| crystal | system | theory | remark | relative energy of substitutional Nb, referenced to the most stable Nb state there [eV] |
|---|---|---|---|---|
| Nb interface diffusion at the Rh(111) ∥ α-Al2O3(0001) CSL interface (Al-terminated) | matched at 3:1 surface cells, rotated by 30°, Al2O3 strained by -2.2% and -2.2% | PBEsol | the same calculation in r2SCAN missed its lab check; an idealized interface; the cell's two interfaces act on each other across the thin layer | 0.00 |